{"compound": "RbAlS₂", "space_group": "No. 40", "method": "DFT (r2SCAN)", "photon energy at which the absorption coefficient reaches 10 μm⁻¹ [eV]": 4.941, "589 nm reflectivity [%]": 9.597, "optical constant n at 589 nm": 1.898, "extinction coefficient κ (λ = 589 nm)": 0.000, "optical constant n at 193 nm": 2.498, "extinction coefficient κ (λ = 193 nm)": 1.052}
{"compound": "C₂N₂S₂Se", "space_group": "No. 62", "method": "r2SCAN+D3(BJ)", "CBM effective mass [m_e]": 0.78}